Calculated properties

At the MACE-MPA-0 (machine-learned potential) level, tetragonal pentaniobium trisilicide (Nb$_{5}$Si$_{3}$) [I4/mcm] (under biaxial strain of -1.2% in the (110) plane) shows a strain-induced change in total energy of 6.556 meV atom⁻¹ and an average in-plane normal stress (+ tensile, − compressive) of -5.516 GPa.
According to PET-MAD-S 1.6 (machine-learned potential), orthorhombic copper cadmium germanium sulfide (Cu$_{2}$CdGeS$_{4}$) [Aem2] has a ΔE$_{f}$ of -0.53 eV/atom.
At the DFT-r2SCAN level, tetragonal Hf-Ta compound HfTa$_{7}$ [P4/mmm] shows a volume of 18.5 Å³ per atom.
At the HSE06+D3(BJ) level, monoclinic C$_{4}$H$_{9}$Cl$_{2}$F$_{3}$O$_{3}$PSeSb [P2$_{1}$/c] shows a theoretical electronic band gap of 4.69 eV.